| compound | system | method | remark | result |
|---|---|---|---|---|
| the reaction CCCCHO* → CCCCO* + H* on Mo(110) | - | harmonic transition-state theory on optB88-vdW//rev-vdW-DF2 | the same calculation in rev-vdW-DF2 missed its lab check on barriers | log₁₀ of the forward rate constant k_f (s⁻¹) at 200 °C 1.2; log₁₀ of the forward rate constant k_f (s⁻¹) at 300 °C 3.4; log₁₀ of the forward rate constant k_f (s⁻¹) at 400 °C 4.9; log10 of the backward rate constant in site⁻¹ s⁻¹ at 300 °C and unit coverages 5.1 |
| reaction Ru(C2H5)Cp(CO)2* → RuCp(CO)2* + C2H5* on Ru(0001) precovered with 3.8 NH per nm² | lateral cell area: 1.59 nm² | harmonic transition-state theory on r²SCAN+rVV10//rev-vdW-DF2 | the same calculation in rev-vdW-DF2 missed its lab check on clean surfaces' barriers; may be too fast, as any rise to the separated fragments isn't counted | log₁₀ of the forward rate constant k_f (s⁻¹) at 200 °C 7.1; log₁₀ of the forward rate constant k_f (s⁻¹) at 300 °C 8.3; log₁₀ of the forward rate constant k_f (s⁻¹) at 400 °C 9.1; log10 of the reactive sticking coefficient at 300 °C, neglecting site blocking by the layer 0.0 |